HSE06 on r²SCAN geometries run on amorphous 2:3:1 indium-gallium-zinc oxide, O atom (bonded to 2 In, 1 Ga and 1 Zn; 3.09 Å from the defect) at interstitial H (charge +1; as a hydroxyl; nearest metals Zn at 2.3 Å, Zn at 2.4 Å, Ga at 2.4 Å, Ga at 2.5 Å and In at 3.0 Å) (remark: such values missed their lab check; a learned potential made the glass) finished: electric quadrupole coupling constant C_Q of the O-17 nucleus = 2.44 MHz
HSE06 on r²SCAN geometries run on amorphous In-Zn mixed oxide with a molar In-to-Zn ratio of 1:5, Zn atom (bonded to 4 O at 1.92 to 2.09 Å), defect-free, quenched sample 5 (remark: such values missed their lab check; a learned potential made the glass) finished: ⁶⁷Zn NQCC (C_Q) = 26.4 MHz
rev-vdW-DF2//r²SCAN+rVV10 run on LaF3 surface with (0001) orientation, ligand transfer F* + Ga(CH3)3 → CH3* + GaF(CH3)2, which hands CH3 to a top La atom (originally bonded to 9 F), 1.33 nm² cell (remark: not checked against measurements) finished: adsorption energy before reaction (negative if bound) = -0.78 eV, energy of reaction from the isolated reactants to the adsorbed products, without desorption = 0.80 eV
B3LYP-D4/C-PCM with 12 explicit outer waters run on [In(C2HO4)(H2O)5]²⁺ complex in water, octahedral, singlet, ligand bound by 1 carboxyl O, protonated at carboxyl O; ligand, in any protonation state: oxalate finished: ⟨r(In–O_carboxyl)⟩ = 2.165 Å, average indium–water bond length = 2.205 Å, number of solute–outer water hydrogen bonds with the solute as donor = 10, number of HOH···solute hydrogen bonds from the outer waters = 3
r2SCAN run on amorphous indium hafnium oxide (In:Hf = 5:1 in atomic ratio) with interstitial hydrogen, 155-atom sample no. 3, Fermi level at the conduction band minimum, against ½H2 (remark: a learned potential made the glass; not checked against measurements; includes a lasting rearrangement of the glass) finished: ΔE_f of OH adjacent to two trapped electrons at its lowest-energy site (q = -1) = 0.78 eV
a mean-field microkinetic model on optB88-vdW//rev-vdW-DF2 (worse than guessing on published processes) run on thermal NiAl ALD with the precursor Ni(CO)4 pulsed before the co-reactant AlH3(N(CH3)3) on aluminum-terminated NiAl(100), doses: 10 Pa for 2 s then 100 Pa for 10 s, with 5 s purges (remark: this model missed its lab check; growth from the precursor alone may be false; the model has no sink for the precursor's carbon, so any that stays limits growth; saturation is unsure, as dense layers rebuild the surface; the cycles deposit an excess of the co-reactant's metal, off the film's composition, with solid Al2O3 favoured; the amount may depend on the film's assumed reach; the co-reactant alone keeps depositing its own metal; not yet steady) finished: net Al growth per cycle at 300 °C = 2.4e+06 atoms/nm², net Ni growth per cycle at 300 °C = 9.0 atoms/nm²
G0W0@ωB97X-D3(BJ)//ωB97X-D3(BJ) run on gaseous AlF3(py), name: trifluoro(pyridine)aluminium (remark: not checked against measurements) finished: vertical ionization energy from occupied level 2 (counted from the HOMO, degenerate levels as one) = 12.0 eV, vertical ionization energy from occupied level 3 (counted from the HOMO, degenerate levels as one) = 13.0 eV, vertical ionization energy from occupied level 4 (counted from the HOMO, degenerate levels as one) = 13.5 eV, vertical ionization energy from occupied level 5 (counted from the HOMO, degenerate levels as one) = 13.9 eV, vertical ionization energy from occupied level 6 (counted from the HOMO, degenerate levels as one) = 14.3 eV, vertical ionization energy from occupied level 7 (counted from the HOMO, degenerate levels as one) = 14.3 eV
PBEsol run on SiO2(101) (α-cristobalite, 4.9 single silanols/nm²), band of the O-H stretch of OH bonded to Hf and Si (one mode per cell) at the reacting site before the step O-Hf(NEtMe)(OH)2* + H2O → O-Hf(OH)3* + HNEtMe (earlier: Hf(NEtMe)4 binds at O-H and loses NEtMe as HNEtMe, then H2O replaces the grafted group's NEtMe with OH, releasing HNEtMe (twice)), 1.6 nm² cell finished: d_avg of the bonds involved in the stretching mode = 0.982 Å
HSE06 + Boltzmann transport with a constant relaxation time run on Ta4Pd3Te16 (C2/m), r2SCAN structure, axes b < c < a (remark: the same calculation in r2SCAN missed its lab check on Hall coefficients for a constant mean free path; without dispersion, so weakly bound layers or chains may lie too far apart; the mean Hall coefficient's sign depends on the scattering that is assumed; may not be converged; so anisotropic that a polycrystal's value can lie far from the mean) finished: low-field ordinary Hall constant at 295 K, averaged over field directions (positive if hole-like) = 2.82 ×10⁻¹⁰ m³/C
RPBE//r²SCAN+rVV10 run on Rh(111) surface carrying 5.4 adsorbed bromine atoms per nm², with no termination before adsorption, 0.75 nm² cell (remark: r2SCAN+rVV10 missed its lab check on level shifts; r2SCAN+rVV10's magnetism here may be an artefact) finished: electronic work function = 4.55 eV, work function shift with respect to the unmodified surface = -0.44 eV
rev-vdW-DF2 run on Al(C2H5)(acac) adsorbed on Al/Ru-terminated RuAl(110), acac: acetylacetonate (remark: this method missed its lab check) finished: E_f (vs. Al(s), CH4(g), H2O(g), H2(g)) = 2.59 eV
transition-state theory on r²SCAN+rVV10 run on H/Si0.5Ge0.5(100)-(2×1) with 1 H on every dimer atom, reaction Si-H* + SiCl4 → Si-SiCl3* + HCl (ligand exchange on a hydrogen-ended surface), 1.22 nm² cell (remark: not checked against measurements; one random arrangement of the alloy) finished: log10(rate/s⁻¹) per free site from the gas at 1 Torr, 100 °C = -20.5, log10(rate/s⁻¹) per free site from the gas at 1 Torr, 200 °C = -15.7, log10(rate/s⁻¹) per free site from the gas at 1 Torr, 300 °C = -12.5, log10(rate/s⁻¹) per free site from the gas at 1 Torr, 400 °C = -10.3, log10[k(100 °C)/s⁻¹], starting from the adsorbed state = -13.0, log10[k(200 °C)/s⁻¹], starting from the adsorbed state = -7.5
LDA on r²SCAN+rVV10 geometries run on shorted capacitor of wurtzite Al0.67Sc0.33N (0001) on Al(111) and under Ru(0001), 8 cation planes thick, ordered alloy with zigzag chains of the rarer cation, fcc Al and hcp Ru strained to fit the film, abrupt single-domain model (remark: not checked against measurements; an electrode reconstructed) finished: up-minus-down polarization difference in n-type SBH, averaged over both electrodes = 0.30 eV, energy per unit area for upward polarization relative to downward = -0.73 J m-2
r²SCAN+rVV10 run on HBr on unpassivated Ge(111) (2×2) with adatoms and rest atoms, coverage 0.60 per nm², intact (remark: at best metastable, as a reacted form is lower in r2SCAN+rVV10) finished: surface preparation energy (distortion to the adsorption geometry) = 0.03 eV, deformation energy of the adsorbate = 0.08 eV, adsorbate-surface interaction energy E_int at the adsorbed geometry = -0.47 eV, ΔE_c,nl on adsorption (nonlocal dispersion term) = -0.12 eV, zero-point energy change upon adsorption (ΔZPE) = 0.01 eV, maximum harmonic frequency of the adsorbate = 1700 1/cm
DD-RSH-CAM run on PbZrO3 (Pbam), Ge at the Pb position (Ge_Pb), on the 4g site with 4 O neighbours at a mean 2.50 Å (remark: this charge state isn't settled) finished: nearest-neighbor Ge-O distance (charge state +2) = 1.78 Å, magnitude of the Ge displacement from its lattice site for defect charge +2 = 0.64 Å, nearest-neighbor Ge-O distance (charge state 0) = 1.93 Å, magnitude of the Ge displacement from its lattice site for defect charge 0 = 0.45 Å, nearest-neighbor Ge-O distance (charge state -2) = 2.00 Å, magnitude of the Ge displacement from its lattice site for defect charge -2 = 0.30 Å
RPBE//rev-vdW-DF2 run on decomposition of surface-bound CH3CH2I to surface-bound CH3CHI and H on Ru(0001) with 2.0 coadsorbed CH2CHCHCH2 per nm², 1.02 nm² cell (remark: not checked against measurements; an adsorbed state may be short-lived) finished: ΔE_rxn (species adsorbed separately) = 1.58 eV
r²SCAN+rVV10 run on adsorbate-free β-Si3N4(0001), Cl atom (bonded to Si, and to Si of the surface; Cl-Si 2.18 Å, Cl-surface Si 2.19 Å; one of 2 alike) of intact adsorbed Si2Cl6, coverage 0.67 per nm² (remark: the surface is metastable, as it has a lower form; partly dissociated, with a bond stretched by over 18%; at best metastable, as a reacted form is lower) finished: height relative to the topmost heavy atom of the surface before adsorption = 1.4 Å
rev-vdW-DF2 run on decomposition of chemisorbed or physisorbed HfI4 to surface-bound HfI3 and I on Hf/N-terminated HfN(100) finished: Hf–I distance in the transition state, breaking bond = 4.25 Å, rigid-slab imaginary frequency at the first-order saddle point, given as a positive number = 23 1/cm, net Bader charge on the adsorbate in the activated complex = -1.02 e, ZPE(TS) − ZPE(reactant state) = -0.01 eV
PBEsol run on bare SnO2(110) in the rutile structure, band of the antisymmetric Sn-O stretch of O bonded to Hf and three Sn (the lower in wavenumber of 2 such; one mode per cell) at the reacting site after the step HfCl4 → HfCl3* + Cl*, 1.3 nm² cell (remark: such values missed their lab check in r2SCAN+rVV10; the product may have lower forms; less sure, as it couples to atoms that were held) finished: harmonic normal-mode frequency = 492 1/cm
transition-state theory on r²SCAN+rVV10 run on Si30C10O55H30 supercell representing OSG (SiCOH) with 1 terminal methyl per 3 Si, reaction Si-O + H2S → Si-SH + H-O of one molecule with one Si-O bond, at one 1.63 Å bond picked for a low product, with the attacked Si bonded to 3 O and 1 C, and the leaving O to 2 Si at an angle of 151° to the bond (remark: not checked against measurements; the glass is a bond-switching model; no tunnelling or back reaction) finished: log10 prefactor (s⁻¹, incl. ZPE term, 25 °C) = 13.4, log₁₀ of the elementary-step rate constant in s⁻¹ once the molecule has reached the bond, at 400 °C = 0.7, log10(r/s⁻¹) for the per-bond rate r at 400 °C and an equilibrium gas pressure of 1 bar = -7.6, log10 prefactor (s⁻¹, incl. ZPE term, 400 °C) = 12.7, log₁₀ of the elementary-step rate constant in s⁻¹ once the molecule has reached the bond, at 900 °C = 5.6, log10(r/s⁻¹) for the per-bond rate r at 900 °C and an equilibrium gas pressure of 1 bar = -2.0
PBEsol run on hydroxylated monoclinic ZrO2(-111), with 4.5 bridging OH per nm², band of the O-H stretch of OH bonded to Hf and two Zr (one mode per cell) at the reacting site before the step O-HfCl3* + H2O → O-HfCl2(OH)* + HCl (earlier: HfCl4 binds at O-H and loses Cl as HCl), 1.3 nm² cell (remark: not checked against measurements; rough, from few k-points) finished: IR intensity per cell summed over both in-plane directions = 4.0 km/mol
HSE06 on r²SCAN geometries run on amorphous 4:2:3 indium-gallium-zinc oxide, In atom (bonded to 5 O; 3.97 Å from the defect) at an O vacancy holding one H (charge -1; as H on metal; the missing O was bonded to 1 In, 1 Ga and 2 Zn; nearest metals Ga at 1.7 Å, Zn at 1.9 Å, Zn at 1.9 Å, In at 2.6 Å and Ga at 3.2 Å) (remark: such values missed their lab check, which had only other elements; a learned potential made the glass; metals trap two of the electrons, and in HSE06 such forms are almost never as stable as charge +1; the sign means little, as η is near 1) finished: indium-115 quadrupolar coupling C_Q = -173 MHz
TASK run on W vacancy near the interface of a-HfO2 on single-layer WS2, 3.1 Å into the monolayer WS2 from interface 2, at a site bonded to 6 S (remark: one site in one model; a metastable level in HSE06; the carrier is trapped on other atoms nearby; not converged with the cell's size; the same calculation in HSE06 missed its lab check) finished: (+1/0) charge transition level above the VBM of monolayer WS2 = 0.16 eV
r2SCAN run on amorphous 1:3:6 indium-gallium-zinc oxide, O atom (bonded to 1 In and 2 Zn; 3.31 Å from the defect) at interstitial H (charge +1; as a hydroxyl; nearest metals Zn at 2.5 Å, Zn at 2.5 Å, Zn at 2.6 Å, Ga at 3.1 Å and In at 3.6 Å) (remark: not checked against measurements; a learned potential made the glass; includes a lasting rearrangement of the glass; without the cell's charged background, about 0.2 eV higher per unit of positive charge; with the core hole its sign may differ) finished: O 1s binding energy shift without final-state effects, relative to the O average in the defect-free film = -0.53 eV, defect-induced initial-state shift in the O 1s binding energy of the same atom = 0.12 eV
r2SCAN run on amorphous InGaZnO4 of low density (5.24 g/cm³), Zn atom (neighbours O at 1.93 and 1.96 Å; H at 1.62 Å; nearest metal Ga at 2.65 Å; 1.59 Å from the defect) at an O vacancy with one H 2.4 Å away (charge -1; as H on metal; the missing O was bonded to 1 Ga and 2 Zn; the metals nearest to the vacant site are Zn at 1.5 Å, Ga at 1.6 Å, Zn at 1.6 Å, Zn at 3.5 Å and Ga at 3.6 Å) (remark: such values missed their lab check; a learned potential made the glass; metals trap two of the electrons, and in HSE06 such forms are almost never as stable as charge +1) finished: ⁶⁷Zn NQCC (C_Q) = 16.9 MHz, η_Q = 0.70
LDA run on polar orthorhombic (Pca21) Hf0.75Zr0.25O2 with Sr on 3.12% of the cation sites and compensating vacancies on 1.56% of the O sites, stress-free, one quasi-random Hf23Zr8SrO63 cell, lowest unconstrained path found for polarization reversal in 32 formula units (remark: not checked against measurements) finished: barrier height for polarization switching = 50.9 meV per formula unit
r²SCAN-D4/SMD//B3LYP-D4 with 12 explicit outer waters run on the aqueous equilibrium [Ba(C4H5O6)(H2O)8]⁺ ⇌ [Ba(C4H4O6)(H2O)6] + 2 H2O + H⁺, ligand, in any protonation state: L-tartrate (remark: the same calculation in ωB97M-V/SMD missed its lab check; the method's mean absolute error on like measurements is 2.6 log units) finished: pK_a at 25 °C = -1.2
r²SCAN+rVV10//rev-vdW-DF2 run on decomposition step of surface-bound cyclic C(CH3)CH(O)CHCCH to cyclic C(CH3)CCCHCH(O) plus adsorbed H on Ir(100) (remark: not checked against measurements) finished: ΔE_rxn (species adsorbed separately) = -0.15 eV
transition-state theory with Eckart tunneling on r²SCAN-D4//ωB97X-D3(BJ) run on gas-phase proton-transfer reaction CrO2Cl2 + N2H4 → CrO2(NH2NH)Cl + HCl (remark: the same calculation in ωB97M-V missed its lab check on rates) finished: log10(k_∞/cm³ molecule⁻¹ s⁻¹) at 100 °C = -16.6, log10(k_∞/cm³ molecule⁻¹ s⁻¹) at 200 °C = -16.3, log10(k_∞/cm³ molecule⁻¹ s⁻¹) at 300 °C = -16.0, log10(k_∞/cm³ molecule⁻¹ s⁻¹) at 400 °C = -15.8
PBEsol + non-self-consistent spin-orbit coupling on rescaled r²SCAN geometries run on Pt2Si (I4/mmm), free-standing 0.92 nm diameter [110] nanowire, 24 atoms per repeat, as Pt16Si8 finished: theoretical band gap = 0.04 eV
DD-PBE0 + transition-state theory with r²SCAN prefactors run on Cl interstitial defect in amorphous Ga2O3, mean over sites (remark: a learned potential made the glass; not checked against measurements; a lower hop is often missed; one hop doesn't show how mobile it is) finished: lg of the lowest-barrier Cl migration-hop rate in s⁻¹, charge -1, at 100 °C = -11.8, lg of the lowest-barrier Cl migration-hop rate in s⁻¹, charge -1, at 250 °C = -4.7, lg of the lowest-barrier Cl migration-hop rate in s⁻¹, charge -1, at 400 °C = -0.8
HSE06 run on oxygen interstitial close to the amorphous Al2O3/amorphous In3GaZn2O8 interface, 2.3 Å into the amorphous Al2O3 from interface 1, bonded to 2 O at charge +2, bonded to 1 Al + 1 In + 1 Zn at charge -2 (remark: one site in one model; a metastable level; the defect moves or rebonds away from this site; its depth differs with its charge; this method missed its lab check; includes rebonding) finished: mass-weighted distortion ΔQ (0/-1) = 17.6 amu^½ Å